First-principles data

HSE06 at r2SCAN's lattice gives C_O-Y_Hf in ferroelectric orthorhombic hafnia (charge state 0, 4-fold coordinated O site, C1 symmetry) a bond length r(C–O) in the defect centre of 1.440 Å.